Relaxed structures from a DFT study of C on P's site at the P core of the 90° Shockley partial in InP (F-43m)

They can include metastable forms and reference structures, such as a clean host or a free molecule. Learned potentials proposed many of the starting structures, and made any amorphous part.

The defect in the dipole's cell (CIn288P287, charge -1), relaxed in r2SCAN:
576
Lattice="20.4103 -20.5032 0.021 22.9027 20.5032 -0.0398 0 0 16.707" pbc="T T T"
P 11.417 -10.67 0.021
P 21.143 -7.261 0.002
In 8.951 -6.365 0.016
In 23.556 -6.396 -0.002
In 30.714 -6.411 0.006
P 8.852 -3.81 0.014
In 3.959 -2.979 0.005
In 18.938 -2.986 -0.001
P 19.369 -0.452 -0.007
In 1.102 0.426 0
In 8.184 0.41 0.034
P 36.874 2.934 -0.009
P 22.076 2.988 -0.009
In 17.378 3.902 -0.005
In 24.495 3.858 -0.013
P 17.44 6.446 0.003
P 24.602 6.416 -0.005
P 31.884 6.351 0.037
In 34.305 7.247 -0.008
In 19.832 7.282 -0.005
In 27.023 7.258 0.001
P 19.839 9.833 0.002
P 27.054 9.822 -0.006
In 15.031 10.632 0.026
In 22.234 10.692 -0.01
In 29.473 10.682 0.007
P 29.44 13.246 -0.016
P 22.179 13.25 -0.018
In 17.378 14.029 -0.011
In 24.584 14.103 -0.023
P 3.528 -0.441 0.064
In 31.865 3.767 0.107
P 14.997 13.177 0.081
In 14.548 0.599 0.196
In 33.159 -3.117 0.259
P 33.922 -0.636 0.89
In 12.057 0.601 1.461
P 35.994 -0.634 1.736
P 12.757 -3.716 1.929
In 12.674 -6.295 2.03
P 30.049 -0.505 2.002
In 25.4 0.436 1.989
In 40.839 0.445 2.036
P 11.424 3.045 2.011
In 6.754 3.899 2.03
In 13.784 3.955 2.043
In 9.064 7.288 2.028
P 20.823 16.641 2.049
In 23.212 17.508 2.045
P 22.834 20.056 2.044
P 17.621 -17.508 2.087
In 20.032 -16.649 2.093
P 19.912 -14.095 2.092
P 27.081 -14.058 2.066
In 15.029 -13.267 2.097
In 22.32 -13.24 2.09
P 15.037 -10.686 2.093
P 22.287 -10.684 2.088
P 29.446 -10.675 2.075
In 31.855 -9.888 2.082
In 10.215 -9.764 2.115
In 17.466 -9.823 2.094
In 24.688 -9.819 2.087
P 31.835 -7.353 2.088
P 17.521 -7.256 2.099
P 24.724 -7.266 2.086
P 10.232 -7.176 2.102
In 19.951 -6.404 2.092
In 27.129 -6.424 2.078
P 27.234 -3.867 2.077
P 5.219 -3.817 2.105
P 20.115 -3.843 2.096
In 29.635 -3.053 2.065
In 36.499 -3.148 2.091
In 22.547 -2.972 2.074
In 7.643 -2.913 2.14
In 15.287 -2.924 2.061
P 15.909 -0.436 2.119
P 22.956 -0.43 2.059
In 4.78 0.431 2.13
In 18.285 0.425 2.109
P 4.39 2.977 2.07
P 18.509 2.983 2.083
P 25.715 2.986 2.063
In 35.538 3.716 2.078
In 28.173 3.806 2.069
In 20.903 3.852 2.085
P 35.507 6.316 2.068
P 21.005 6.41 2.086
P 28.247 6.379 2.081
P 13.833 6.49 2.074
In 30.678 7.232 2.13
In 16.241 7.267 2.091
In 23.407 7.276 2.085
P 16.238 9.811 2.11
P 23.436 9.837 2.082
P 30.707 9.816 2.095
In 18.628 10.664 2.089
In 25.847 10.693 2.082
P 18.578 13.217 2.087
P 25.81 13.256 2.07
In 20.963 14.085 2.072
In 28.226 14.126 2.076
In 34.217 -6.542 2.218
P 33.033 2.875 2.248
P 7.234 -0.375 2.252
P 34.151 -4.004 2.393
In 32.353 0.399 2.642
P 12.32 -0.414 3.854
In 28.841 0.411 4.044
In 37.072 0.42 3.985
In 11.647 -2.88 4.088
P 26.452 -0.443 4.133
P 39.556 -0.439 4.054
In 1.128 0.432 4.149
P 14.919 2.984 4.12
P 36.845 2.967 4.147
P 7.874 3.107 4.141
In 39.283 3.836 4.129
In 10.265 3.944 4.111
P 10.254 6.485 4.119
P 24.429 16.647 4.139
In 19.625 17.522 4.129
P 21.226 -17.52 4.18
In 23.627 -16.66 4.182
P 16.275 -14.106 4.179
P 23.506 -14.106 4.179
In 18.696 -13.247 4.178
In 25.902 -13.248 4.172
P 11.422 -10.681 4.194
P 18.678 -10.687 4.177
P 25.854 -10.697 4.175
In 28.253 -9.867 4.17
In 13.835 -9.767 4.172
In 21.093 -9.83 4.177
P 21.145 -7.272 4.176
P 28.247 -7.328 4.176
P 13.864 -7.181 4.151
In 30.66 -6.585 4.187
In 16.316 -6.362 4.183
In 23.553 -6.403 4.173
In 9.03 -6.236 4.193
P 30.627 -4.062 4.176
P 37.691 -3.905 4.198
P 16.444 -3.799 4.191
P 23.699 -3.847 4.17
P 9.065 -3.629 4.198
In 3.931 -2.991 4.182
In 18.918 -2.967 4.181
In 26.108 -2.991 4.167
P 3.533 -0.448 4.173
P 19.371 -0.434 4.237
In 14.716 0.409 4.194
In 21.804 0.431 4.18
P 29.361 2.936 4.187
P 22.093 2.985 4.167
In 17.311 3.833 4.162
In 24.513 3.849 4.157
P 31.881 6.344 4.243
P 17.404 6.392 4.179
P 24.619 6.414 4.166
In 34.309 7.233 4.163
In 12.65 7.298 4.168
In 19.8 7.25 4.172
In 27.041 7.267 4.169
P 12.634 9.835 4.174
P 19.822 9.807 4.174
P 27.082 9.84 4.165
In 15.044 10.616 4.209
In 22.218 10.676 4.169
In 29.502 10.729 4.174
P 22.169 13.234 4.16
P 29.508 13.312 4.158
In 17.386 14.043 4.184
In 24.571 14.091 4.155
In 31.853 3.761 4.333
P 15.021 13.153 4.261
In 8.358 0.589 4.381
In 32.92 -3.134 4.479
P 32.256 -0.642 5.126
In 10.844 0.593 5.652
P 30.183 -0.64 5.96
P 36.118 -0.505 6.135
In 40.811 0.43 6.144
P 11.43 3.043 6.176
In 20.893 3.838 6.249
In 13.818 3.87 6.225
P 13.826 6.428 6.245
In 9.065 7.283 6.222
P 25.8 13.239 6.241
In 20.964 14.092 6.246
In 28.215 14.104 6.239
P 20.822 16.652 6.224
In 23.211 17.52 6.226
P 22.843 20.071 6.192
P 17.597 -17.519 6.26
In 20.016 -16.662 6.266
P 19.902 -14.104 6.27
P 27.081 -14.064 6.274
In 15.071 -13.224 6.268
In 22.312 -13.25 6.269
P 15.054 -10.656 6.256
P 22.279 -10.692 6.268
P 29.447 -10.676 6.263
In 31.851 -9.868 6.293
In 10.217 -9.768 6.281
In 17.482 -9.813 6.265
In 24.679 -9.827 6.262
P 17.535 -7.253 6.257
P 24.712 -7.274 6.266
P 31.837 -7.331 6.301
P 10.232 -7.18 6.278
In 27.118 -6.451 6.275
In 19.962 -6.403 6.264
In 12.673 -6.298 6.263
P 27.2 -3.898 6.271
P 5.198 -3.846 6.261
P 20.125 -3.848 6.261
P 12.745 -3.713 6.269
In 29.598 -3.137 6.287
In 36.494 -3.055 6.275
In 22.557 -2.981 6.272
In 7.61 -2.92 6.264
In 15.254 -2.909 6.299
P 6.989 -0.432 6.315
P 22.965 -0.44 6.267
In 4.62 0.424 6.296
In 18.125 0.432 6.308
In 25.376 0.449 6.257
P 4.381 2.982 6.257
P 18.485 2.979 6.255
P 25.697 2.996 6.258
In 28.142 3.832 6.258
In 35.633 3.837 6.279
In 6.755 3.89 6.257
P 20.999 6.4 6.257
P 28.238 6.398 6.267
P 35.556 6.401 6.254
In 16.226 7.248 6.27
In 23.404 7.263 6.251
In 30.666 7.258 6.308
P 16.235 9.795 6.297
P 23.432 9.825 6.254
P 30.702 9.835 6.27
In 18.627 10.649 6.265
In 25.844 10.678 6.251
P 18.587 13.2 6.264
In 34.229 -6.53 6.366
P 15.662 -0.371 6.416
P 33.217 2.931 6.434
P 34.178 -3.987 6.482
In 33.836 0.45 6.833
P 10.573 -0.433 8.029
In 29.161 0.384 8.24
In 37.352 0.398 8.169
In 25.896 -13.196 8.347
In 28.279 -9.804 8.349
P 13.896 -7.229 8.328
In 16.337 -6.393 8.35
P 16.489 -3.84 8.345
In 11.271 -2.901 8.26
P 19.368 -0.451 8.345
P 39.741 -0.456 8.278
P 26.659 -0.438 8.271
In 21.775 0.439 8.332
P 29.4 2.942 8.325
P 36.875 2.934 8.347
P 7.933 2.986 8.323
P 22.075 2.989 8.343
P 15.001 3.113 8.335
In 10.293 3.903 8.276
In 17.378 3.902 8.349
In 24.494 3.86 8.343
In 39.288 3.85 8.324
P 10.252 6.449 8.304
P 24.601 6.417 8.347
In 34.305 7.248 8.347
In 12.648 7.276 8.334
In 19.831 7.282 8.348
P 27.054 9.822 8.346
In 22.234 10.692 8.343
P 29.44 13.246 8.337
P 22.179 13.25 8.336
In 17.381 14.026 8.349
In 24.584 14.103 8.33
P 24.45 16.66 8.313
In 19.621 17.489 8.323
P 21.216 -17.521 8.356
In 23.614 -16.656 8.361
P 16.28 -14.092 8.361
P 23.512 -14.098 8.357
In 18.701 -13.237 8.361
P 11.417 -10.669 8.375
P 18.678 -10.675 8.359
P 25.875 -10.649 8.351
In 13.843 -9.799 8.352
In 21.096 -9.821 8.358
P 21.145 -7.26 8.358
P 28.308 -7.256 8.366
In 8.951 -6.365 8.369
In 23.558 -6.395 8.359
In 30.717 -6.416 8.39
P 30.75 -3.855 8.447
P 37.674 -3.929 8.36
P 8.851 -3.81 8.367
P 23.735 -3.835 8.363
In 3.959 -2.979 8.358
In 18.938 -2.986 8.35
In 26.164 -2.973 8.385
P 3.529 -0.441 8.419
In 1.103 0.426 8.354
In 8.183 0.41 8.388
P 17.44 6.445 8.358
P 31.884 6.352 8.393
In 27.023 7.259 8.354
P 12.63 9.82 8.361
P 19.839 9.833 8.355
In 15.032 10.628 8.385
In 29.473 10.682 8.36
P 15 13.173 8.438
In 14.547 0.599 8.549
In 31.867 3.768 8.473
In 33.163 -3.11 8.646
P 33.921 -0.626 9.26
In 12.056 0.6 9.815
P 35.997 -0.636 10.091
P 12.755 -3.716 10.281
P 17.622 -17.508 10.442
In 20.033 -16.648 10.447
P 19.914 -14.094 10.446
P 27.085 -14.052 10.42
In 22.322 -13.238 10.445
P 15.037 -10.687 10.446
P 22.291 -10.683 10.443
P 29.448 -10.666 10.433
In 17.465 -9.823 10.448
In 24.693 -9.817 10.447
P 24.727 -7.266 10.443
In 19.948 -6.404 10.446
In 12.674 -6.295 10.383
P 20.106 -3.844 10.45
In 22.536 -2.971 10.432
In 15.285 -2.925 10.412
P 30.077 -0.588 10.391
P 22.952 -0.429 10.413
In 25.399 0.436 10.352
In 40.84 0.446 10.392
P 4.392 2.98 10.423
P 11.425 3.044 10.366
P 18.509 2.983 10.437
P 25.713 2.988 10.418
In 35.536 3.716 10.434
In 28.171 3.812 10.429
In 6.755 3.904 10.385
In 20.902 3.853 10.437
In 13.785 3.952 10.4
P 35.507 6.316 10.422
P 21.006 6.411 10.439
P 28.245 6.384 10.435
P 13.837 6.486 10.436
In 9.066 7.299 10.385
In 16.243 7.268 10.447
In 23.407 7.278 10.438
P 23.436 9.838 10.434
P 30.706 9.819 10.448
In 18.63 10.663 10.445
In 25.847 10.695 10.434
P 18.579 13.215 10.446
P 25.81 13.258 10.423
In 20.964 14.084 10.428
In 28.226 14.127 10.429
P 20.831 16.641 10.409
In 23.217 17.51 10.401
P 22.836 20.057 10.399
In 15.028 -13.267 10.451
In 10.215 -9.763 10.469
In 31.84 -9.832 10.465
P 17.519 -7.256 10.452
P 31.804 -7.296 10.503
P 10.232 -7.176 10.455
In 27.127 -6.414 10.462
P 27.307 -3.867 10.463
P 5.22 -3.815 10.458
In 36.476 -3.152 10.466
In 7.644 -2.912 10.494
P 15.908 -0.437 10.47
In 4.78 0.433 10.484
In 18.284 0.425 10.461
In 30.678 7.235 10.485
P 16.241 9.812 10.468
In 34.202 -6.535 10.563
P 7.235 -0.374 10.606
P 33.036 2.869 10.605
In 29.779 -3.195 10.74
P 34.13 -4.006 10.777
In 32.343 0.394 11.029
P 12.32 -0.415 12.208
In 37.068 0.42 12.336
In 11.647 -2.881 12.441
P 39.555 -0.438 12.408
In 28.849 0.403 12.385
P 21.231 -17.515 12.533
In 23.632 -16.651 12.536
P 16.275 -14.106 12.532
P 23.517 -14.096 12.532
In 18.696 -13.247 12.532
In 25.913 -13.226 12.526
P 11.421 -10.681 12.548
P 18.677 -10.687 12.531
P 25.883 -10.672 12.529
In 13.834 -9.767 12.525
In 21.093 -9.831 12.53
In 28.282 -9.808 12.524
P 21.14 -7.273 12.529
P 28.317 -7.27 12.53
P 13.862 -7.182 12.505
In 16.314 -6.363 12.536
In 23.548 -6.404 12.526
In 9.03 -6.235 12.547
In 30.659 -6.218 12.539
P 16.437 -3.8 12.544
P 23.689 -3.849 12.521
In 3.934 -2.989 12.537
In 18.908 -2.966 12.533
In 26.104 -3.011 12.512
P 26.454 -0.454 12.483
P 3.535 -0.446 12.527
In 1.131 0.436 12.503
In 14.717 0.405 12.547
In 21.8 0.433 12.532
P 29.36 2.934 12.538
P 14.922 2.979 12.473
P 22.091 2.987 12.52
P 36.847 2.967 12.501
P 7.875 3.109 12.494
In 17.312 3.832 12.517
In 39.284 3.836 12.483
In 10.266 3.948 12.464
In 24.511 3.852 12.51
P 17.407 6.391 12.533
P 24.618 6.417 12.519
P 10.255 6.489 12.473
In 19.802 7.25 12.526
In 34.308 7.233 12.517
In 12.649 7.309 12.522
In 27.039 7.274 12.52
P 12.634 9.845 12.528
P 19.825 9.806 12.529
P 27.081 9.846 12.518
In 22.22 10.676 12.523
In 29.502 10.731 12.528
P 22.171 13.234 12.515
P 29.509 13.314 12.511
In 17.376 14.04 12.538
In 24.573 14.092 12.509
P 24.433 16.648 12.494
In 19.624 17.525 12.483
C 30.67 -4.029 12.559
P 37.694 -3.907 12.553
P 9.065 -3.629 12.552
P 19.367 -0.433 12.589
P 31.88 6.345 12.596
In 15.043 10.628 12.563
P 15.01 13.162 12.614
In 8.358 0.591 12.735
In 31.85 3.761 12.684
In 32.687 -3.266 12.81
P 32.237 -0.69 13.48
In 10.845 0.593 14.005
P 30.159 -0.69 14.29
In 29.679 -3.259 14.351
P 36.114 -0.501 14.486
In 40.81 0.43 14.498
P 11.431 3.043 14.528
P 22.843 20.073 14.545
P 17.598 -17.519 14.614
In 20.017 -16.662 14.619
P 19.903 -14.104 14.623
P 27.085 -14.058 14.627
In 15.068 -13.225 14.621
In 22.313 -13.249 14.621
P 15.052 -10.657 14.609
P 22.281 -10.692 14.62
P 29.451 -10.665 14.613
In 10.217 -9.767 14.634
In 17.48 -9.814 14.617
In 24.682 -9.827 14.609
In 31.838 -9.808 14.619
P 17.531 -7.254 14.611
P 24.708 -7.278 14.616
P 31.81 -7.272 14.598
P 10.232 -7.179 14.632
In 19.958 -6.404 14.616
In 27.112 -6.449 14.6
In 12.672 -6.298 14.617
P 27.238 -3.904 14.594
P 5.199 -3.845 14.615
P 20.113 -3.849 14.611
P 12.744 -3.714 14.623
In 36.454 -3.055 14.602
In 22.542 -2.98 14.615
In 7.611 -2.919 14.618
P 22.961 -0.44 14.617
In 25.372 0.449 14.596
P 4.383 2.986 14.61
P 18.486 2.978 14.609
P 25.695 2.998 14.608
In 20.893 3.838 14.604
In 28.138 3.841 14.6
In 35.628 3.833 14.63
In 6.757 3.896 14.61
In 13.82 3.868 14.576
P 13.83 6.424 14.59
P 21.001 6.4 14.612
P 28.235 6.406 14.617
P 35.554 6.397 14.607
In 9.068 7.295 14.572
In 16.227 7.251 14.622
In 23.405 7.264 14.606
P 16.236 9.798 14.647
P 23.433 9.825 14.608
P 30.702 9.837 14.623
In 18.628 10.649 14.618
In 25.845 10.679 14.606
P 18.586 13.2 14.615
P 25.801 13.24 14.596
In 20.963 14.093 14.599
In 28.215 14.105 14.593
P 20.825 16.653 14.575
In 23.213 17.522 14.579
In 34.211 -6.517 14.724
In 15.253 -2.91 14.655
P 6.99 -0.431 14.668
In 4.621 0.427 14.65
In 18.125 0.431 14.663
In 30.665 7.26 14.659
P 34.137 -3.976 14.784
P 15.662 -0.372 14.771
P 33.214 2.922 14.78
In 33.816 0.43 15.156
P 10.574 -0.433 16.382
In 29.149 0.393 16.512
In 37.347 0.399 16.518
In 11.272 -2.9 16.614
P 39.736 -0.455 16.631
P 26.651 -0.437 16.614
In 10.293 3.903 16.627
P 21.216 -17.522 16.71
In 23.614 -16.657 16.714
P 16.279 -14.092 16.714
P 23.511 -14.098 16.71
In 18.701 -13.237 16.713
In 25.896 -13.196 16.7
P 18.677 -10.676 16.711
P 25.875 -10.649 16.703
In 13.843 -9.8 16.705
In 21.095 -9.821 16.708
In 28.279 -9.805 16.698
P 28.307 -7.257 16.7
P 13.895 -7.229 16.682
In 16.337 -6.394 16.704
P 37.664 -3.927 16.683
P 16.489 -3.84 16.701
P 23.726 -3.837 16.697
P 30.751 -3.849 16.651
In 26.15 -2.97 16.673
In 21.776 0.438 16.684
P 29.396 2.949 16.662
P 7.933 2.986 16.675
P 15.001 3.113 16.688
In 39.287 3.85 16.676
P 10.252 6.45 16.652
In 12.648 7.276 16.671
P 12.63 9.819 16.671
P 24.449 16.66 16.666
In 19.613 17.489 16.666
